Calculated properties

Compound; Case; Theory; Remark; Quadrupole coupling C_Q of ¹¹⁵In [MHz]
amorphous In-Ga-Zn oxide (In:Ga:Zn = 4:1:1); In atom (bonded to 5 O at 2.03 to 2.47 Å), defect-free, quenched sample 6; r²SCAN with semicore states; "such values missed their lab check, which had only other elements; a learned potential made the glass"; -424
amorphous oxide of In and Ga in the atomic ratio 3:1; "In atom (bonded to 6 O; 3.31 Å from the defect) at an O vacancy holding two H (charge +2; as one H on metal and a hydroxyl; the missing O was bonded to 2 In and 2 Ga; nearest metals Ga at 1.8 Å, In at 2.4 Å, Ga at 2.4 Å, In at 2.4 Å and Ga at 3.4 Å)"; LAK on r²SCAN geometries; "such values missed their lab check, which had only other elements; a learned potential made the glass"; 133
amorphous oxide of In and Zn in the atomic ratio 2:1; In atom (bonded to 5 O at 2.03 to 2.23 Å), non-defective cell, melt-quench realization 5; LAK on r²SCAN geometries; "such values missed their lab check, which had only other elements; a learned potential made the glass"; -224
amorphous oxide of In and Ga in the atomic ratio 1:5; "In atom (bonded to 6 O; 2.79 Å from the defect) at interstitial H (charge +1; as a hydroxyl; nearest metals Ga at 2.5 Å, In at 2.6 Å, Ga at 2.6 Å, Ga at 2.7 Å and In at 2.8 Å)"; HSE06 on r²SCAN geometries; "such values missed their lab check, which had only other elements; a learned potential made the glass"; 144
amorphous oxide of In and Zn in the atomic ratio 1:3; "In atom (bonded to 5 O; 2.98 Å from the defect) at an O vacancy holding two H (charge +2; as one H on metal and a hydroxyl; the missing O was bonded to 1 In and 3 Zn; nearest metals In at 1.9 Å, Zn at 2.2 Å, Zn at 2.2 Å, Zn at 2.3 Å and In at 3.3 Å)"; HSE06 on r²SCAN geometries; "such values missed their lab check, which had only other elements; a learned potential made the glass; the sign means little, as η is near 1"; 87
amorphous oxide of In and Ga in the atomic ratio 2:1; "In atom (bonded to 6 O; 2.69 Å from the defect) at interstitial H (charge +1; as a hydroxyl; nearest metals Ga at 2.6 Å, In at 2.7 Å, In at 2.8 Å, In at 2.8 Å and Ga at 3.1 Å)"; HSE06 on r²SCAN geometries; "such values missed their lab check, which had only other elements; a learned potential made the glass; the sign means little, as η is near 1"; -170
amorphous In2O3; "In atom (bonded to 6 O; 3.95 Å from the defect) at interstitial H (charge -1; as a hydroxyl; nearest metals In at 2.6 Å, In at 2.7 Å, In at 2.7 Å, In at 2.8 Å and In at 2.9 Å)"; HSE06 on r²SCAN geometries; "such values missed their lab check, which had only other elements; a learned potential made the glass; it may ionize in a larger cell; metals trap two of the electrons, and in HSE06 such forms are almost never as stable as charge +1; includes a lasting rearrangement of the glass"; -134
amorphous InGaZnO_x (In/Ga/Zn molar ratio 10/1/1); "In atom (bonded to 5 O; 3.13 Å from the defect) at interstitial H (charge -1; as H on metal; nearest metals Zn at 1.9 Å, Ga at 2.0 Å, In at 2.1 Å, In at 3.1 Å and In at 3.1 Å)"; HSE06 on r²SCAN geometries; "such values missed their lab check, which had only other elements; a learned potential made the glass; usually not the lowest form at this charge"; -387
amorphous oxide of In and Zn in the atomic ratio 1:2; In atom (bonded to 5 O at 2.05 to 2.24 Å), non-defective cell, melt-quench realization 4; r²SCAN with semicore states; "such values missed their lab check, which had only other elements; a learned potential made the glass"; -145
amorphous In-Ga-Zn oxide (In:Ga:Zn = 3:1:1); "In atom (bonded to 5 O; 3.88 Å from the defect) at interstitial H (charge -1; as a hydroxyl; nearest metals Ga at 2.4 Å, In at 2.5 Å, In at 2.6 Å, Ga at 2.9 Å and In at 3.1 Å)"; HSE06 on r²SCAN geometries; "such values missed their lab check, which had only other elements; a learned potential made the glass; it may ionize in a larger cell; metals trap two of the electrons, and in HSE06 such forms are almost never as stable as charge +1; includes a lasting rearrangement of the glass"; 135
amorphous InGaZnO4 of low density (4.75 g/cm³); "In atom (bonded to 3 O and 1 H; to 4 O without the defect; 1.87 Å from the defect) at an O vacancy with one H 4.3 Å away (charge +1; as H on metal; the missing O was bonded to 2 In and 1 Ga; the metals nearest to the vacant site are Ga at 1.9 Å, In at 2.4 Å, In at 2.9 Å, Zn at 3.3 Å and Zn at 4.0 Å)"; LAK on r²SCAN geometries; "such values missed their lab check, which had only other elements; a learned potential made the glass"; 321
amorphous oxide of In and Zn in the atomic ratio 5:1; "In atom (bonded to 6 O; 3.65 Å from the defect) at interstitial H (charge -1; as H on metal; nearest metals In at 1.8 Å, In at 1.9 Å, In at 3.0 Å, In at 3.5 Å and Zn at 3.6 Å)"; LAK on r²SCAN geometries; "such values missed their lab check, which had only other elements; a learned potential made the glass; usually not the lowest form at this charge"; -215